- IrO2 (#136), H interstitial defect (H_i), under 1 bar of H2, if no compound forms: RPBE on rescaled r2SCAN geometries (remark: not checked against measurements) log10 of the solubility in H atoms per host atom (100 °C) -8.9, log10 of the solubility in H atoms per host atom (400 °C) -6.5, log10 of the solubility in H atoms per host atom (800 °C) -5.4
- Ru(0001), with a quarter layer of O in hcp hollows (2×2), surface Ru atom (bonded to O and 9 Ru, and to C of the adsorbate; 1.0 Å below the adsorbate-free surface's top heavy atom) beside the adsorbed product of the step Ru(EtCp)2 → Ru(EtCp)* + EtCp*, coverage 0.99 per nm²: PBEsol ΔSCF on r2SCAN+rVV10 geometries (remark: its lab check passed, but had no case like this; the product may have lower forms) core-level Ru 3d5/2 binding energy (from the Fermi level, calibrated to one measured line) 279.92 eV, core-level Ru 3d5/2 binding-energy shift (relative to the substrate's own line) -0.07 eV
- AlN (wurtzite), Zn content 16.7% and Si content 16.7% of cation sites, (0001) film at 0% biaxial strain, one quasi-random Al32Zn8Si8N48 cell, single domain: PBEsol (remark: not checked against measurements) elastic constant C11 360 GPa, elastic constant C12 133 GPa, elastic constant C13 106 GPa, elastic constant C33 362 GPa, elastic constant C44 100 GPa
- amorphous indium gallium zinc oxide with an atomic ratio of In:Ga:Zn = 1:1:4, O atom (bonded to 4 Zn; 3.90 Å from the defect) at interstitial H (charge +1; as a hydroxyl; nearest metals Zn at 2.4 Å, Zn at 2.4 Å, Zn at 2.5 Å, Zn at 2.7 Å and Zn at 2.8 Å): r²SCAN (remark: not checked against measurements; a learned potential made the glass; without the cell's charged background, about 0.2 eV higher per unit of positive charge; with the core hole its sign may differ) initial-state O 1s binding-energy shift (relative to its element's mean in the defect-free film) -0.77 eV, initial-state O 1s binding-energy shift (relative to the same atom without the defect) -0.19 eV
- o-HfO2 (Pca2₁, polar), (011) film at +1% biaxial strain, uniform polarization reversal with oxygen crossing the cation planes, through Pbcm: r²SCAN (remark: not checked against measurements) switching barrier 182.5 meV per formula unit, spontaneous polarization (half the charge switched along c) 70.9 μC/cm²
- the aqueous equilibrium [Fe(NH2OH)(H2O)5]³⁺ + NH2OH ⇌ [Fe(NH2OH)2(H2O)4]³⁺ + H2O, ligand, in any protonation state: hydroxylamine: r2SCAN-D4/SMD//B3LYP-D4 with no outer waters (remark: the same calculation in ωB97M-V/SMD missed its lab check; the method's mean absolute error on like measurements is 8.8 log units) log10 of the binding constant at 25 °C 7.8
- the aqueous equilibrium [Cu(H2O)4]⁺ + CH2N5⁻ ⇌ [Cu(CH2N5)(H2O)] + 3 H2O, ligand, in any protonation state: 5-aminotetrazolate: PBE0-D3(BJ)/SMD//B3LYP-D4 with 12 explicit outer waters (remark: the same calculation in ωB97M-V/SMD missed its lab check; the method's mean absolute error on like measurements is 2.2 log units) log10 of the binding constant at 25 °C 7.2
- amorphous In-Ga-Zn oxide (In:Ga:Zn = 5:1:3), O atom (bonded to 3 In; 2.93 Å from the defect) at interstitial H (charge -1; as a hydroxyl; nearest metals Zn at 2.6 Å, In at 2.6 Å, Zn at 3.0 Å, In at 3.0 Å and In at 3.2 Å): r²SCAN (remark: not checked against measurements; a learned potential made the glass; it may ionize in a larger cell; metals trap two of the electrons, and in HSE06 such forms are almost never as stable as charge +1; includes a lasting rearrangement of the glass; without the cell's charged background, about 0.2 eV higher per unit of positive charge; with the core hole its sign may differ) initial-state O 1s binding-energy shift (relative to its element's mean in the defect-free film) -0.92 eV, initial-state O 1s binding-energy shift (relative to the same atom without the defect) -0.07 eV